Simulation summary

the reaction Ru(CH3)Cp(CO)2* → Ru(cyclo[CCHCHCHCH])(CH3)(CO)2* + H* on Ru(0001) precovered with 10.1 O per nm² (1.59 nm² cell) was studied in harmonic transition-state theory on optB88-vdW//rev-vdW-DF2 (remark: the same calculation in rev-vdW-DF2 missed its lab check on clean surfaces' barriers; may be too fast, as any rise to the separated fragments isn't counted), where its log₁₀ of the forward rate constant k<sub>f</sub> (s⁻¹) at 200 °C equals 4.0, its log₁₀ of the forward rate constant k<sub>f</sub> (s⁻¹) at 300 °C equals 6.0 and its log₁₀ of the forward rate constant k<sub>f</sub> (s⁻¹) at 400 °C equals 7.4.

the reaction SiCl4* → SiCl3* + Cl* on Si-terminated CoSi2(111) precovered with 1.3 iPr-amd per nm² (1.49 nm² cell, iPr-amd: N,N'-diisopropylacetamidinate) was studied in harmonic transition-state theory on optB88-vdW//rev-vdW-DF2 (remark: the same calculation in rev-vdW-DF2 missed its lab check on clean surfaces' barriers; the saddle is mainly another motion than the bond's breaking; may be too fast, as any rise to the separated fragments isn't counted), where its log₁₀ of the forward rate constant k<sub>f</sub> (s⁻¹) at 200 °C equals 1.8, its log₁₀ of the forward rate constant k<sub>f</sub> (s⁻¹) at 300 °C equals 3.7, its log₁₀ of the forward rate constant k<sub>f</sub> (s⁻¹) at 400 °C equals 4.9 and its common logarithm of the reaction probability per surface collision from the gas phase at 300 °C, layer blocking not included equals -6.9.

Within harmonic transition-state theory on rev-vdW-DF2, the reaction AlH(N(CH3)2)2* → Al(N(CH3)2)2* + H* on Al/Ru-terminated RuAl(110) (remark: this method missed its lab check on barriers) is found to have a log₁₀ of the forward rate constant k<sub>f</sub> (s⁻¹) at 200 °C of 10.9, a log₁₀ of the forward rate constant k<sub>f</sub> (s⁻¹) at 300 °C of 11.3, a log₁₀ of the forward rate constant k<sub>f</sub> (s⁻¹) at 400 °C of 11.6 and a log10 of the reaction probability per incident gas molecule at 300 °C of 0.0.

cleavage of Si<sub>2</sub>Cl<sub>6</sub>* to 2 SiCl<sub>3</sub>* on Si-terminated tetragonal MoSi<sub>2</sub>(112) at 4.8 nm⁻² Br precoverage (1.24 nm² cell) was studied in harmonic transition-state theory on RPBE//rev-vdW-DF2 (remark: the surface itself rearranges; the layer rearranges into a higher form than its reference, and a lower one may exist; the barrier may be too low, as DFT didn't follow the whole path; DFT didn't follow the whole path; may be too fast, as any rise to the separated fragments isn't counted; the reactant is unbound in this method, so this means little), where its log₁₀ of the forward rate constant k<sub>f</sub> (s⁻¹) at 200 °C equals -38.1, its log₁₀ of the forward rate constant k<sub>f</sub> (s⁻¹) at 300 °C equals -29.3 and its log₁₀ of the forward rate constant k<sub>f</sub> (s⁻¹) at 400 °C equals -23.2.